Computed values

1. La4GaTeSe2 in No. 10: r²SCAN+rVV10 interband ε2 (3 eV) 4.0, interband ε2 (5 eV) 7.7
2. Y3Ni2Sn4 in No. 12: r²SCAN resistivity times mean free path along worst axis 48.4 ×10⁻¹⁶ Ω m²
3. Ti4InC2S in No. 187: r²SCAN electrons per atom (filled shells, C 2p) 3.4, band centre from the Fermi level (filled shells, C 2p) -3.54 eV, electrons per atom (filled shells, S 3p) 4.6, band centre from the Fermi level (filled shells, S 3p) -5.10 eV
4. K2UO4 in No. 139: r²SCAN electrons per atom (filled shells, O 2p) 4.6, band centre from the valence band top (filled shells, O 2p) -2.08 eV
5. CuNiSe3 in C2/m: r²SCAN interband ε2 (3 eV) 7.1, interband ε2 (5 eV) 2.7
6. CaLa2N in No. 160: r²SCAN+rVV10 width of hyperbolic range 0.00 eV, mean interband ε2 from 800 to 2500 nm 32
7. MnPd2Te6 in No. 12: r²SCAN+rVV10 mean Bader charge (Mn) 0.86 e, mean Bader charge (Pd) -0.15 e, mean Bader charge (Te) -0.09 e
8. Mg2Ni3P in No. 166: r²SCAN elastic constant (C11) 247 GPa, elastic constant (C12) 81.9 GPa, elastic constant (C13) 84.5 GPa, elastic constant (C33) 305 GPa, elastic constant (C44) 68.5 GPa, elastic constant (C14) 6.2 GPa